Calculated properties

r2SCAN+D3(BJ)-ATM predicts that a Se dopant on a Te site (next to 4 Cd) in orthorhombic Cd3HgTe4 (space group Amm2, orthorhombic) (1 in 16) (remark: doubtful: it includes the strain energy of another functional's geometry) has a substitutional energy of -0.3 eV.

DFT (PBEsol) predicts that the (110) face of tetragonal Co2Pt2NiAl (space group P4mm, tetragonal) (3.8 Å film) has a magnetic moment per atom of 0.7 Bohr magnetons per atom.

rev-vdW-DF2 predicts that tetragonal Y2PoTe (space group P4/mmm, tetragonal) has an incompressibility of 61 GPa.

r2SCAN meta-GGA gives a neutral vacancy on the Pd sublattice in hexagonal YPd2Al3 (space group P6/mmm, hexagonal) (54-atom cell, from the pure elements) a ΔEf of 2.5 eV.